DFT results

- La2NiAlO6 (C2/m): r2SCAN+U mean electron mass 1.70 m_e